DFT results

With DFT-HSE06, we obtain for the C1 Cr1 Mo1 N1(11-20) surface (P3m1, trigonal) (5.6 Å film) a calculated E_g of 0.00 eV.